Simulation summary

Task: estimate the PBEsol ΔSCF on r²SCAN+rVV10 geometries result for a surface Si atom (bonded to H and 2 Si, and to S of the adsorbate; 0.1 Å above the adsorbate-free surface's top heavy atom) beside reacted SO2 (inserted into a surface Si-Si bond) on Si(100)-(2×1):H with H–Si–Si–H dimers (coverage 0.85 per nm²) (remark: its lab check passed, but had no case like this; other products may be lower).
Answer: binding energy Eb of the silicon 2p3/2 level with respect to the vacuum level of the surface without adsorbates (calibrated to one measured line) 104.32 eV and EB(Si 2p3/2) − EB(substrate Si 2p3/2) 0.33 eV